At the r2SCAN meta-GGA level, YScIn2N4 (space group P2/m) ((001) plane strained biaxially by -1.2%) shows a volume per atom of 12.6 Å³/atom.
At the N12 level, Nb6CN5 (space group Amm2) shows a calculated band gap E_g of 0.00 eV.